compound, system, method, remark, result
aqueous acid attack by H3O⁺ on cluster-modeled MoO3 (MoO2(OH)-OMoO2OH) with hydrolytic Mo-O bond rupture, "1 further explicit water, etchant at 1 mol/L, hydrolysis", ωB97M-V/C-PCM//B3LYP-D4, "this method missed its lab check; in ωB97M-V/SMD it lies below a neighboring minimum, so is no barrier from that side; includes the metal's uptake of water; the metal may hold too few waters; with so few waters the separated reactants lie too high, so the etchant seems too reactive; forms with a further bridge, which can be much lower, were left out", "transition-state Gibbs energy measured from the separated reactants, for breaking of the Mo-O bond and transfer of H, 25 °C 52.5 kJ/mol"
OH⁻-induced Ga–O cleavage of the anionic gallium silicate cluster model [Ga(OH)3-OSi(OH)3]⁻ in water, "3 further explicit waters, etchant at 1 mol/L, hydrolysis", ωB97M-V/C-PCM//B3LYP-D4, "this method missed its lab check; continuum solvation is poor at so high a charge; includes the metal's uptake of water; the metal may hold too few waters; forms with a further bridge, which can be much lower, were left out", "ΔG‡ (Ga–O cleavage, 25 °C, vs. separated reactants) 26.2 kJ/mol"
aqueous acid attack by H3O⁺ on cluster-modeled WO3 (WO2(OH)-OWO2OH) with hydrolytic W-O bond rupture, "4 further explicit waters, etchant at 1 mol/L, hydrolysis", PBE0-D3(BJ)/SMD//B3LYP-D4, "this method missed its lab check; the vibrations don't confirm a saddle; includes the metal's uptake of water; the metal may hold too few waters; forms with a further bridge, which can be much lower, were left out", "ΔG‡ (W–O cleavage, 25 °C, vs. separated reactants) 26.4 kJ/mol"
OH⁻ attack on a NbO(OH)2-ONbO(OH)2 cluster representing Nb2O5 with Nb–O bond rupture in aqueous medium, "3 further explicit waters, etchant at 1 mol/L, hydrolysis", ωB97M-V/SMD//B3LYP-D4, "this method missed its lab check; in ωB97M-V/SMD it lies below a neighboring minimum, so is no barrier from that side; includes the metal's uptake of water; the metal may hold too few waters; forms with a further bridge, which can be much lower, were left out", "ΔG‡ (Nb–O cleavage, 25 °C, vs. separated reactants) -58.0 kJ/mol"
aqueous cleavage of the Sn-O bond of Sn(CH3)2(OH)-OSn(OH)2CH3 (a cluster model of a tin-oxo resist) by water, "3 further explicit waters, in pure water, hydrolysis", PBE0-D3(BJ)/SMD//B3LYP-D4, "this method missed its lab check; no saddle was found, so a constrained structure stands in for it; includes the metal's uptake of water; the metal may hold too few waters; forms with a further bridge, which can be much lower, were left out", "ΔG‡ (Sn–O cleavage, 25 °C, vs. separated reactants) 18.7 kJ/mol"